Task: estimate the HSE06 result for orthorhombic Sc2InAlN4 (space group Pmmm) (at 5 GPa).
Answer: calculated energy band gap 1.99 eV